{"compound": "Sr2In2Bi2As", "space_group": "C2/m", "method": "vdW-DF-cx", "DOS within ~0.4 eV of EF [states/eV per atom]": 0.332}
{"compound": "Pd3Se", "space_group": "Cmcm", "system": "Br substituting for Se, 1 in 8", "method": "r2SCAN-L", "DOS within ~0.4 eV of EF [states/eV per atom]": 0.573}
{"compound": "Hf2Ta2NbC5", "space_group": "I4/mmm", "system": "neutral Nb vacancy, 50-atom cell", "method": "DFT-HSE06", "DOS within ~0.4 eV of EF [states/eV per atom]": 0.182}
{"compound": "BaSrCa2Cu", "space_group": "P2/m", "system": "Lu substituting for Ba, 1 in 6", "method": "DFT-HSE06", "DOS within ~0.4 eV of EF [states/eV per atom]": 0.873}
{"compound": "Hf6Ta4Ga5Ge", "space_group": "Amm2", "system": "pair in the far arrangement", "method": "DFT-r2SCAN", "DOS within ~0.4 eV of EF [states/eV per atom]": 0.399, "pair interaction energy (negative = attractive) [eV]": 0.005}
{"compound": "D019 Ti3Sn", "space_group": "P63/mmc", "system": "Ni substituting for Sn, 1 in 6", "method": "DFT-HSE06", "DOS within ~0.4 eV of EF [states/eV per atom]": 0.663}
{"compound": "Hf3Te2", "space_group": "I4/mmm", "system": "Gd substituting for Hf (10-fold site), 1 in 15", "method": "rVV10", "DOS within ~0.4 eV of EF [states/eV per atom]": 0.723, "spin polarization around the Fermi energy [%]": -1.86, "net μ_spin per cell [μ_B]": 7.153, "maximum site-projected spin moment [μ_B]": 7.135}
{"compound": "Y8InSn5", "space_group": "I-4", "system": "neutral Y-on-Sn antisite (site 2 of 2), 28-atom cell", "method": "r2SCAN+SOC", "DOS within ~0.4 eV of EF [states/eV per atom]": 0.651}
{"compound": "rutile tungsten(IV) oxide", "method": "WC", "DOS within ~0.4 eV of EF [states/eV per atom]": 0.277}
{"compound": "W3MoCrN5", "space_group": "P3m1", "system": "Zr(W) center (site 2 of 3), substitution level 1/12", "method": "DFT-HSE06", "remark": "doubtful: the cells may differ in a second way, such as a distortion that only some of them made, so their differences needn't come from the stated change", "DOS within ~0.4 eV of EF [states/eV per atom]": 0.409}
{"compound": "Au5AgSb", "space_group": "P4/mmm", "system": "neutral Ag vacancy, 28-atom cell", "method": "DFT-r2SCAN", "DOS within ~0.4 eV of EF [states/eV per atom]": 0.356}
{"compound": "Zr3PdNi3As4", "space_group": "Pm", "method": "TM", "DOS within ~0.4 eV of EF [states/eV per atom]": 0.385}
{"compound": "Hf3Zr2CN4", "space_group": "R3m", "system": "neutral C(N) center (site 2 of 4), periodic cell with 30 atoms", "method": "DFT-PBEsol", "DOS within ~0.4 eV of EF [states/eV per atom]": 0.256}
{"compound": "Y8IrZn2", "space_group": "P-1", "system": "neutral Y(Zn) center, periodic cell with 33 atoms", "method": "DFT-HSE06", "DOS within ~0.4 eV of EF [states/eV per atom]": 0.650}
{"compound": "Sc2Pd2Pb", "space_group": "P4/mbm", "method": "HSE12s", "DOS within ~0.4 eV of EF [states/eV per atom]": 0.449}
{"compound": "NaBaTa2O6", "space_group": "C2/m", "system": "C(O) center (site 2 of 2), substitution level 1/18", "method": "HSE12s", "DOS within ~0.4 eV of EF [states/eV per atom]": 0.114}